DFT results

Formula, Case, Functional, Remark, Result
bare monoclinic HfO2(-111), "band of the C-H stretch of CH3 bonded to N (the higher in wavenumber of 2 such; one mode per cell) at the reacting site after the step SiMe2(NMe2)2 → SiMe2(NMe2)* + NMe2*, 1.3 nm² cell", GGA-PBEsol, "not checked against measurements; the product may have lower forms; rough, from few k-points", "infrared intensity (per cell, summed over both in-plane directions) 19 km/mol"
amorphous indium-zinc oxide (2:1 In:Zn), "O atom (bonded to 2 In and 2 Zn; to 2 In and 1 Zn without the defect; 3.39 Å from the defect) at an O vacancy with one H 3.3 Å away (charge -1; as H on metal; the missing O was bonded to 3 In and 1 Zn; the metals nearest to the vacant site are In at 1.8 Å, In at 1.9 Å, In at 2.0 Å, In at 3.4 Å and In at 3.5 Å)", r²SCAN, "not checked against measurements; a learned potential made the glass; metals trap two of the electrons, and in HSE06 such forms are almost never as stable as charge +1; without the cell's charged background, about 0.2 eV higher per unit of positive charge; with the core hole its sign may differ", initial-state O 1s binding-energy shift (relative to its element's mean in the defect-free film) -0.05 eV; initial-state O 1s binding-energy shift (relative to the same atom without the defect) -0.21 eV
amorphous gallium-zinc oxide (1:2 Ga:Zn), "Zn atom (bonded to 4 O at 1.94 to 2.14 Å), quenched sample no. 4, free of defects", LAK on r²SCAN geometries, such values missed their lab check; a learned potential made the glass, quadrupole coupling C_Q of ⁶⁷Zn -17.3 MHz
alpha-Al2O3, "Pt_i diffusion, path: the lowest for long-range travel, charge +2", r²SCAN, a change of spin could lower the barrier; a rival form or path lies close; the supercell may bias an open shell's anisotropy; not checked against measurements, lowest principal value of the saddle's elastic dipole less the ground state's orientation average (positive if it expands the crystal) -3.7 eV; middle principal value of the saddle's elastic dipole less the ground state's orientation average (positive if it expands the crystal) 7.3 eV; highest principal value of the saddle's elastic dipole less the ground state's orientation average (positive if it expands the crystal) 25.6 eV
HF attack on the germanium model cluster Ge(OH)2F-GeH3 with Ge–Ge bond rupture in aqueous solution, "1 M etchant, 3 more waters treated explicitly, associative channel", ωB97M-V/SMD//B3LYP-D4, this method missed its lab check, electronic energy of the product complex relative to the separated reactants -34.8 kJ/mol
amorphous gallium-zinc oxide (2:1 Ga:Zn), "Ga atom (with a share of the trapped electrons; neighbours O at 1.92, 2.02 and 2.03 Å; nearest metal Zn at 2.49 Å; 3.87 Å from the defect) at an O vacancy holding one H (charge -1; as H on metal; the missing O was bonded to 2 Ga and 1 Zn; nearest metals Ga at 1.7 Å, Zn at 2.0 Å, Ga at 2.5 Å, Zn at 3.0 Å and Ga at 3.1 Å)", r²SCAN, a learned potential made the glass; metals trap two of the electrons, gain of s electrons in the atom's sphere (relative to the same atom without the defect) 0.15
tmeda* dissociating to CH3N(CH2)CH2CH2N(CH3)CH3* + H* on CoSi2(110) (Co/Si-terminated), tmeda: tetramethylethylenediamine, RPBE//rev-vdW-DF2, -, energy of the transition state relative to the gas-phase reactant 1.03 eV
amorphous In-Ga-Zn-O (In:Ga:Zn = 2:1:2), "O atom (bonded to 2 In, 1 Ga and 1 Zn; 3.55 Å from the defect) at interstitial H (charge -1; as a hydroxyl; nearest metals Ga at 2.3 Å, Ga at 2.5 Å, Ga at 2.6 Å, Zn at 2.6 Å and In at 2.6 Å)", r²SCAN, "such values missed their lab check; a learned potential made the glass; metals trap two of the electrons, and in HSE06 such forms are almost never as stable as charge +1; includes a lasting rearrangement of the glass", quadrupole coupling C_Q of ¹⁷O 1.92 MHz; field-gradient asymmetry η 0.81